{"compound": "Y₃ScS₈", "space_group": "P1", "method": "DFT (PBEsol)", "longitudinal speed of sound in a polycrystal [km/s]": 5.726, "transverse speed of sound in a polycrystal [km/s]": 2.927, "elastic Debye temperature [K]": 351.9}
{"compound": "InGa2AlSb3As", "space_group": "Amm2", "method": "PET-MAD-S 1.6 (machine-learned potential)", "longitudinal speed of sound in a polycrystal [km/s]": 4.076, "transverse speed of sound in a polycrystal [km/s]": 2.284, "elastic Debye temperature [K]": 246.5}
{"compound": "Sc₄MoWN₈", "space_group": "F222", "method": "DFT (PBEsol)", "longitudinal speed of sound in a polycrystal [km/s]": 6.526, "transverse speed of sound in a polycrystal [km/s]": 3.281, "elastic Debye temperature [K]": 470.4}
{"compound": "Mg₂Cu₆C", "space_group": "Fm-3m", "method": "DFT (PBEsol)", "longitudinal speed of sound in a polycrystal [km/s]": 5.082, "transverse speed of sound in a polycrystal [km/s]": 2.275, "elastic Debye temperature [K]": 332.2}
{"compound": "Ti₈CN", "space_group": "Fm-3m", "method": "DFT (PBEsol)", "longitudinal speed of sound in a polycrystal [km/s]": 7.568, "transverse speed of sound in a polycrystal [km/s]": 4.125, "elastic Debye temperature [K]": 564.1}
{"compound": "TaCuCo4", "space_group": "F-43m", "method": "PET-OMat-S (machine-learned potential)", "longitudinal speed of sound in a polycrystal [km/s]": 5.163, "transverse speed of sound in a polycrystal [km/s]": 2.661, "elastic Debye temperature [K]": 387.6}
{"compound": "Al₃GaSb₃P", "space_group": "R3m", "method": "optB88-vdW", "longitudinal speed of sound in a polycrystal [km/s]": 4.881, "transverse speed of sound in a polycrystal [km/s]": 2.836, "elastic Debye temperature [K]": 309.9}
{"compound": "MgZnTh₂N₄", "space_group": "Pmm2", "method": "DFT (PBEsol)", "longitudinal speed of sound in a polycrystal [km/s]": 4.650, "transverse speed of sound in a polycrystal [km/s]": 2.501, "elastic Debye temperature [K]": 334.4}
{"compound": "NbLiCu₄", "space_group": "F-43m", "method": "PET-OMat-S (machine-learned potential)", "longitudinal speed of sound in a polycrystal [km/s]": 4.938, "transverse speed of sound in a polycrystal [km/s]": 2.588, "elastic Debye temperature [K]": 362.9}
{"compound": "In₃GaSbAs₃", "space_group": "Amm2", "method": "hybrid DFT (HSE06)", "longitudinal speed of sound in a polycrystal [km/s]": 4.207, "transverse speed of sound in a polycrystal [km/s]": 2.368, "elastic Debye temperature [K]": 256.5}
{"compound": "In₂Ga₄AlAsSb₆", "space_group": "Cm", "method": "PET-MAD-S 1.6 (machine-learned potential)", "longitudinal speed of sound in a polycrystal [km/s]": 3.979, "transverse speed of sound in a polycrystal [km/s]": 2.257, "elastic Debye temperature [K]": 241.5}
{"compound": "ZrPtRuZn", "space_group": "F-43m", "method": "PET-OMat-S (machine-learned potential)", "longitudinal speed of sound in a polycrystal [km/s]": 4.761, "transverse speed of sound in a polycrystal [km/s]": 2.389, "elastic Debye temperature [K]": 316.2}
{"compound": "Sr2CoCu", "space_group": "R3m", "method": "DFT (PBEsol)", "longitudinal speed of sound in a polycrystal [km/s]": 3.120, "transverse speed of sound in a polycrystal [km/s]": 1.661, "elastic Debye temperature [K]": 181.5}
{"compound": "PtRhSi", "space_group": "F-43m", "method": "MACE-MPA-0 (machine-learned potential)", "longitudinal speed of sound in a polycrystal [km/s]": 5.067, "transverse speed of sound in a polycrystal [km/s]": 2.543, "elastic Debye temperature [K]": 343.8}
{"compound": "MoP₂ (molybdenum diphosphide)", "space_group": "Fd-3m", "method": "PET-MAD-S 1.6 (machine-learned potential)", "longitudinal speed of sound in a polycrystal [km/s]": 5.148, "transverse speed of sound in a polycrystal [km/s]": 1.192, "elastic Debye temperature [K]": 112.6}
{"compound": "Ta₂WN₃", "space_group": "Cm", "method": "DFT (PBEsol)", "longitudinal speed of sound in a polycrystal [km/s]": 6.603, "transverse speed of sound in a polycrystal [km/s]": 3.821, "elastic Debye temperature [K]": 578.1}
{"compound": "Co₄Ni₂Al₅In", "space_group": "I4/mmm", "method": "DFT (PBEsol)", "longitudinal speed of sound in a polycrystal [km/s]": 6.381, "transverse speed of sound in a polycrystal [km/s]": 3.358, "elastic Debye temperature [K]": 488.3}
{"compound": "MgAgNiAl", "space_group": "F-43m", "method": "PET-OMat-S (machine-learned potential)", "longitudinal speed of sound in a polycrystal [km/s]": 5.024, "transverse speed of sound in a polycrystal [km/s]": 2.546, "elastic Debye temperature [K]": 344.4}
{"compound": "rock-salt SrSe", "space_group": "Fm-3m", "method": "PET-OMAD-S (machine-learned potential)", "longitudinal speed of sound in a polycrystal [km/s]": 4.046, "transverse speed of sound in a polycrystal [km/s]": 2.398, "elastic Debye temperature [K]": 255.2}
{"compound": "V₅Ir", "space_group": "Cmmm", "method": "DFT (PBEsol)", "longitudinal speed of sound in a polycrystal [km/s]": 6.143, "transverse speed of sound in a polycrystal [km/s]": 3.090, "elastic Debye temperature [K]": 438.8}
{"compound": "InAlGaAs₂P", "space_group": "Cm", "method": "PET-OMAD-S (machine-learned potential)", "longitudinal speed of sound in a polycrystal [km/s]": 4.851, "transverse speed of sound in a polycrystal [km/s]": 2.661, "elastic Debye temperature [K]": 307.6}
{"compound": "SrMgAuSiGe", "space_group": "C222₁", "method": "hybrid DFT (HSE06)", "longitudinal speed of sound in a polycrystal [km/s]": 4.429, "transverse speed of sound in a polycrystal [km/s]": 2.638, "elastic Debye temperature [K]": 314.5}
{"compound": "Zn3Pt6CoNi2", "space_group": "C2/m", "method": "DFT (r2SCAN)", "longitudinal speed of sound in a polycrystal [km/s]": 4.548, "transverse speed of sound in a polycrystal [km/s]": 2.298, "elastic Debye temperature [K]": 320.7}
{"compound": "Ti₂TaN₃", "space_group": "Immm", "method": "DFT (PBEsol)", "longitudinal speed of sound in a polycrystal [km/s]": 7.905, "transverse speed of sound in a polycrystal [km/s]": 4.550, "elastic Debye temperature [K]": 705.0}